Formula & System & Method & Remark & Initial-state ΔBE(O 1s) vs. the O mean in the defect-free film [eV] & O 1s binding energy shift in the initial-state approximation, relative to the same atom without the defect [eV] \\
\hline
amorphous InGaZnO4 (cooled at 270 K/ps) & O atom (bonded to 1 In and 2 Zn; 3.54 Å from the defect) at interstitial H (charge -1; as a hydroxyl; nearest metals Zn at 2.5 Å, Ga at 2.6 Å, Zn at 2.6 Å, Ga at 2.8 Å and In at 2.8 Å) & r²SCAN & not checked against measurements; a learned potential made the glass; it may ionize in a larger cell; metals trap two of the electrons, and in HSE06 such forms are almost never as stable as charge +1; without the cell's charged background, about 0.2 eV higher per unit of positive charge; with the core hole its sign may differ & -0.42 & 0.11 \\